DFT results

Task: estimate the DFT (PBEsol) result for wurtzite AlN with B on 12.5% of the cation sites and Gd on 12.5% of the cation sites (stress-free, one quasi-random Al36B6Gd6N48 cell).
Answer: v$_L$ along c at constant D 8.15 km/s

Task: estimate the DFT-LDA result for wurtzite Al0.67Sc0.33N with Y on 16.7% of the cation sites ((0001) film at +2% biaxial strain, one quasi-random Al24Sc16Y8N48 cell) (remark: not checked against measurements).
Answer: v$_L$ along c at constant D 7.59 km/s

Task: estimate the DFT-LDA result for Ga-substituted wurtzite AlN (8.33% cation-site substitution) (0 GPa, Al$_{44}$Ga$_4$N$_{48}$ quasirandom supercell, single configuration).
Answer: v$_L$ along c at constant D 10.62 km/s

Task: estimate the HSE06 hybrid DFT result for wurtzite AlN with 25% Ca and 25% Hf on the cation sublattice (0 GPa, Al$_{24}$Ca$_{12}$Hf$_{12}$N$_{48}$ quasirandom supercell, single configuration).
Answer: v$_L$ along c at constant D 6.18 km/s

Task: estimate the r2SCAN+rVV10 result for wurtzite AlN with 4.17% Mg and 4.17% Si on the cation sublattice (0 GPa, Al$_{44}$Mg$_2$Si$_2$N$_{48}$ quasirandom supercell, single configuration).
Answer: v$_L$ along c at constant D 11.13 km/s

Q: What does r2SCAN meta-GGA give for hexagonal wurtzite AlN containing scandium on 33.3% of cation sites, arranged as whole columns along [0001] (no external stress, supercell composition Al$_{32}$Sc$_{16}$N$_{48}$)?
A: The v$_L$ along c at constant D is 9.08 km/s.

Task: estimate the DFT (PBEsol) result for wurtzite GaN with 8.33% Ca and 8.33% Zr on the cation sublattice (0 GPa, Ga$_{40}$Ca$_4$Zr$_4$N$_{48}$ quasirandom supercell, single configuration) (remark: not checked against measurements).
Answer: v$_L$ along c at constant D 7.14 km/s

Q: What does r2SCAN+rVV10 give for wurtzite Zn0.67Mg0.33O with Na on 4.17% of the cation sites and compensating vacancies on 2.08% of the O sites (stress-free, one quasi-random Zn30Mg16Na2O47 cell) (remark: not checked against measurements)?
A: The v$_L$ along c at constant D is 6.61 km/s.

Task: estimate the DFT-LDA result for Nd-substituted wurtzite AlN (25% cation-site substitution) (0 GPa, Al$_{36}$Nd$_{12}$N$_{48}$ quasirandom supercell, single configuration).
Answer: v$_L$ along c at constant D 7.74 km/s

Q: What does DFT-LDA give for Gd-substituted wurtzite GaN (25% cation-site substitution) (0 GPa, Ga$_{36}$Gd$_{12}$N$_{48}$ quasirandom supercell, single configuration) (remark: not checked against measurements)?
A: The v$_L$ along c at constant D is 6.25 km/s.

Q: What does HSE06 hybrid DFT give for wurtzite AlN with 12.5% Mg and 12.5% Ge on the cation sublattice (0 GPa, Al$_{36}$Mg$_6$Ge$_6$N$_{48}$ quasirandom supercell, single configuration)?
A: The v$_L$ along c at constant D is 10.16 km/s.

Q: What does r2SCAN+rVV10 give for wurtzite GaN with 16.7% Ca and 16.7% Ti on the cation sublattice (0 GPa, Ga$_{32}$Ca$_8$Ti$_8$N$_{48}$ quasirandom supercell, single configuration) (remark: not checked against measurements)?
A: The v$_L$ along c at constant D is 7.08 km/s.

Q: What does DFT (PBEsol) give for wurtzite Zn0.67Mg0.33O with Ca on 4.17% of the cation sites (stress-free, one quasi-random Zn30Mg16Ca2O48 cell) (remark: not checked against measurements)?
A: The v$_L$ along c at constant D is 6.57 km/s.

Task: estimate the r2SCAN+rVV10 result for wurtzite GaN with 4.17% Zn and 4.17% Si on the cation sublattice (0 GPa, Ga$_{44}$Zn$_2$Si$_2$N$_{48}$ quasirandom supercell, single configuration) (remark: not checked against measurements).
Answer: v$_L$ along c at constant D 8.24 km/s

Task: estimate the r2SCAN+rVV10 result for wurtzite GaN with 25% Ca and 25% Ge on the cation sublattice (0 GPa, Ga$_{24}$Ca$_{12}$Ge$_{12}$N$_{48}$ quasirandom supercell, single configuration) (remark: not checked against measurements).
Answer: v$_L$ along c at constant D 7.05 km/s

Task: estimate the r2SCAN meta-GGA result for wurtzite AlN with 25% Mg and 12.5% Ta on the cation sublattice ((0001) layer biaxially strained by -3%, one Al$_{30}$Mg$_{12}$Ta$_6$N$_{48}$ quasirandom cell, no configurational averaging) (remark: not checked against measurements).
Answer: v$_L$ along c at constant D 8.53 km/s

Task: estimate the HSE06 hybrid DFT result for wurtzite GaN with oxygen substituted on 12.5% of anion sites and a compensating cation-vacancy concentration of 4.17% of cation sites (no external stress, supercell composition Ga$_{46}$N$_{42}$O$_6$) (remark: not checked against measurements).
Answer: v$_L$ along c at constant D 7.89 km/s

Q: What does DFT (PBEsol) give for wurtzite AlN with Hf on 18.8% of the cation sites and compensating vacancies on 6.25% of the cation sites (stress-free, one quasi-random Al36Hf9N48 cell)?
A: The v$_L$ along c at constant D is 7.24 km/s.

Q: What does r2SCAN meta-GGA give for wurtzite Al$_{0.67}$Sc$_{0.33}$N with 4.17% Ca and 4.17% Ti on the cation sublattice (0 GPa, Al$_{28}$Sc$_{16}$Ti$_2$Ca$_2$N$_{48}$ quasirandom supercell, single configuration)?
A: The v$_L$ along c at constant D is 8.52 km/s.

Q: What does DFT-LDA give for wurtzite AlN with 16.7% Ca and 16.7% Zr on the cation sublattice ((0001) layer biaxially strained by -1%, one Al$_{32}$Ca$_8$Zr$_8$N$_{48}$ quasirandom cell, no configurational averaging) (remark: not checked against measurements)?
A: The v$_L$ along c at constant D is 8.21 km/s.

Task: estimate the DFT (PBEsol) result for wurtzite AlN with Sc on 25% of the cation sites ((0001) film at +2% biaxial strain, one quasi-random Al36Sc12N48 cell) (remark: not checked against measurements).
Answer: v$_L$ along c at constant D 8.64 km/s

Task: estimate the r2SCAN meta-GGA result for Mg-substituted wurtzite ZnO (25% cation-site substitution) (0 GPa, Zn$_{36}$Mg$_{12}$O$_{48}$ quasirandom supercell, single configuration) (remark: not checked against measurements).
Answer: v$_L$ along c at constant D 6.74 km/s

Task: estimate the r2SCAN+rVV10 result for wurtzite-phase ZnS (σ$_{ij}$ = 0 for all components) (remark: not checked against measurements).
Answer: v$_L$ along c at constant D 6.11 km/s

Task: estimate the DFT-LDA result for wurtzite Al0.67Sc0.33N with Zn on 2.08% of the cation sites and Hf on 2.08% of the cation sites (stress-free, one quasi-random Al30Sc16HfZnN48 cell).
Answer: v$_L$ along c at constant D 8.15 km/s